DFT results

Q: What does PBE0-D3(BJ)//ωB97X-D3(BJ) give for the gas-phase dissociative ionization e⁻ + NiCl2(NHMe2) → NiCl(NHMe2) + Cl⁺ + 2 e⁻ (remark: not checked against measurements)?
A: The thermochemical threshold energy at 0 K is 16.46 eV.

Task: estimate the ωB97M-V//ωB97X-D3(BJ) result for the gas-phase dissociation Ga(CH2SiMe3)Cl2 → GaCl2 + CH2SiMe3 (remark: not checked against measurements).
Answer: bond dissociation energy at 0 K 3.30 eV